Calculated properties

NiB on c-BN(110) / r²SCAN with HSE06 band edges (remark: this method failed its lab check) / n-SBH 2.89 eV / p-SBH 2.89 eV
crystalline NbAlC2/a-Al2O3 interface / r2SCAN (remark: a learned potential made the glass; this method failed its lab check) / EWF 3.843 eV
β-Al0.75In0.25GaO3/β-Al0.75Ga1.25O3 on β-Ga2O3(001) / a dielectric-dependent hybrid+SOC (remark: this method failed a lab check: barrier for holes) / VBO (β-Al0.75In0.25GaO3 − β-Al0.75Ga1.25O3) 0.010 eV
trigonal HfS2(0001) covered by cubic Ir(111) / r²SCAN+rVV10 / smallest cross-interface atomic separation 2.33 Å / interface dipole 0.32 eV